compound & symmetry & case & theory & remark & result \\
\hline
ordered Zr$_{1.5}$Ti$_{1.5}$Ga & No. 187 & - & MACE-MPA-0 (machine-learned potential) & - & formation energy -0.3 eV per atom \\
CsKNa2Te2 & P21/m & - & HSE & doubtful: it includes the strain energy of another functional's geometry & energy relative to the P4mm order -3.309 meV/atom \\
C$_2$N$_2$Te$_2$ & No. 19 & under 4 GPa pressure & r2SCAN+D3(BJ) & doubtful: two programs disagree under rev-vdW-DF2 & hole mass (harmonic mean over directions) 2.156 m_e \\
Pb$_5$Au$_2$ & No. 166 & under 1.5 GPa pressure & r²SCAN & - & lattice constant a 4.726 Å; lattice constant c 30.89 Å; density 11.92 g/cm³; mean distance to the nearest neighbour 2.966 Å; shortest distance from Pb to its first shell of neighbours 2.908 Å; longest distance from Pb to its first shell of neighbours 3.567 Å \\